{"formula": "monoclinic In2Ti2O7", "sg": "C2/m", "xc": "N12", "remark": "doubtful", "me* [m0]": 1.71}
{"formula": "tetragonal BeZnPbSiAs4", "sg": "I-4", "xc": "DFT (PBEsol)", "remark": "without LO-TO splitting", "highest optical phonon frequency at Γ [cm⁻¹]": 477}
{"formula": "trigonal InAl2N3", "sg": "P-3m1", "case": "at 6 gigapascals", "xc": "r2SCAN meta-GGA", "volume [Å³ per atom]": 9}
{"formula": "ottemannite (ditin trisulfide)", "case": "[010] axis strained uniaxially by +1%", "xc": "PBEsol0", "theoretical Eg (direct) [eV]": 1.994, "ΔE vs. the undeformed cell [meV/atom]": 0.561, "uniaxial stress (+ tensile, − compressive) [GPa]": 0.770}